Calculated properties

CdHgSTe (space group I212121), neutral Hg vacancy, 32-atom cell / HSE06 / computed largest gap near EF 0.797 eV / computed ε(lowest unoccupied) − ε(highest occupied) 0.000 eV